Crystal & Space group & System & Functional & Remark & Result \\
\hline
Nb2W3Mo4 & P-3m1, no. 164 & - & PBEsol+SOC & - & density of states within about 0.2 eV of the Fermi level 0.482 states/eV per atom \\
GaBP2 & P-4m2, no. 115 & - & GGA-PBEsol & - & elastic Debye temperature 618.2 K \\
Zr2TiS2Se4 & C2/m, no. 12 & - & r2SCAN+D3(BJ) & - & mean distance from Zr to its 6 nearest neighbours 2.616 Å \\
InAl & Pmmn & - & DFT-LDA & - & density of states within about 0.2 eV of the Fermi level 0.415 states/eV per atom; mean Fermi velocity 11.03 10⁵ m/s \\
LaPdGeP & P4/nmm, no. 129 & - & GGA-PBEsol & without LO-TO splitting & top optical phonon 386 cm-1 \\
V3P & Pm-3n & - & HISS & - & longitudinal speed of sound in a polycrystal 8.364 km/s; transverse speed of sound in a polycrystal 4.787 km/s; elastic Debye temperature 694.5 K \\
CaPbCl4 & P4/mmm, no. 123 & - & DFT-LDA & - & lowest optical phonon at the zone centre (negative if imaginary) 67.54 cm⁻¹; mean electronic relative permittivity 4.183; long-wavelength refractive index (mean over directions) 2.045; birefringence (extraordinary less ordinary index) 0.004 \\
ScInSe2 & P63/mmc & +1% biaxial strain in the (0001) plane & HSE & - & strain normal to the (0001) plane -0.552 % \\